Simulation summary

Formula; Space group; Functional; Electrons per atom (filled shells, Ga 4s); Band centre from the Fermi level (filled shells, Ga 4s) [eV]; Electrons per atom (filled shells, Ga 4p); Band centre from the Fermi level (filled shells, Ga 4p) [eV]
La3Ir2Ga4; C2/m; r2SCAN meta-GGA; 1.1; -6.43; 2.1; -2.43